DFT results

| compound | symmetry | system | theory | remark | net moment [μB per atom] |
|---|---|---|---|---|---|
| GdInSe2 | R-3m, rhombohedral | - | B3PW91 | - | 1.75 |
| Sr3MnN3 | Cmcm, orthorhombic | - | r2SCAN | - | 0.00 |
| FePd6Ni2 | Fmmm, orthorhombic | +2.4% biaxial (001) strain at constant perpendicular cell length | PBEsol | - | 0.73 |
| SrTi2HfO6 | P-6m2, hexagonal | - | HSE06 | - | 0.20 |
| MnPdSb4 | P2/m, monoclinic | 90° spiral magnetic order | HSE06 | - | 0.00 |
| FeMn5 | P4/mmm, tetragonal | in the FeNi5 lattice | PBEsol | doubtful | 0.06 |
| C10H2CuF12O4 | P-1 | at 3 GPa | optB86b-vdW+U+SOC | - | 0.03 |
| VMnFeMg | F-43m | - | PBEsol | doubtful | 0.49 |
| RuAl3Co2 | P3m1, trigonal | - | mTASK | - | 0.80 |
| CsCrSb2S7 | C2, monoclinic | parallel spin alignment | HSE06 | - | 0.27 |
| BaAl2Fe2O7 | P63/m, hexagonal | at a pressure of 4.5 GPa | r2SCAN+rVV10 | - | 0.83 |
| Mn2RuC6P6 | P-31m | - | PBEsol | - | 0.00 |
| Ba3FeSn2O9 | P-3m1, trigonal | - | r2SCAN | - | 0.27 |
| Cr7Pb | I4/mmm | on the lattice of Cr7Ga | PBEsol | doubtful | 0.11 |
| Sc2MnAgC | P4/mmm, tetragonal | - | PBEsol | not the ground state | 0.28 |
| NdPd2Ge2 | I4/mmm, tetragonal | - | HSE06 | - | 0.72 |
| NiCo2HfO6 | R3, rhombohedral | biaxial ε∥ = +0.8%, (0001) plane | HSE06 | - | 0.20 |
| Ba2OsP2 | I4/mmm | at 2 GPa | TM | - | 0.05 |
| Ru3Ge | Fm-3m | - | WC | - | 0.38 |
| MgMnSTe | P4/mmm, tetragonal | - | PBEsol | not the ground state | 1.13 |
| MnCoFe2 | P4/mmm, tetragonal | ε = +1.5% along [001], all other strain components zero | rSCAN | - | 1.97 |
| CsCrSO6 | P312, trigonal | 120° spiral magnetic order | HSE06 | - | 0.00 |
| FePt4Zn | P4/mmm, tetragonal | biaxial ε∥ = -4.5%, (001) plane | PBEsol | - | 0.56 |
| CsTiSe2 | C2/c, monoclinic | biaxial ε∥ = -3%, (100) plane | r2SCAN | - | 0.25 |